Y3Zn2Al (P4/mmm) | r2SCAN | EFG Vzz (Zn): 0.59 ×10²¹ V/m² | EFG asymmetry (Zn): 0.00 | magnitude of e²qQ/h at the Zn site: 1.73 MHz | highest ν_NQR(Zn): 0.518 MHz | EFG Vzz (Al): -1.03 ×10²¹ V/m² | EFG asymmetry (Al): 0.00
Sc4Ni2Pt (R-3m) | r2SCAN | EFG Vzz (Ni): -0.16 ×10²¹ V/m² | EFG asymmetry (Ni): 0.00 | magnitude of e²qQ/h at the Ni site: 0.624 MHz | highest ν_NQR(Ni): 0.312 MHz
Rb3CaCe3Se8 (R-3m) | r2SCAN+rVV10 | EFG Vzz (Rb): -4.19 ×10²¹ V/m² | EFG asymmetry (Rb): 0.70 | magnitude of e²qQ/h at the Rb site: 13.5 MHz | highest ν_NQR(Rb): 7.30 MHz | EFG Vzz (Ca): 0.90 ×10²¹ V/m² | EFG asymmetry (Ca): 0.00
CaMnGe2O6 (C2/c) | r2SCAN+U | EFG Vzz (Ca): -3.10 ×10²¹ V/m² | EFG asymmetry (Ca): 0.78 | magnitude of e²qQ/h at the Ca site: 3.06 MHz | highest ν_NQR(Ca): 0.612 MHz | EFG Vzz (Mn): 0.62 ×10²¹ V/m² | EFG asymmetry (Mn): 0.03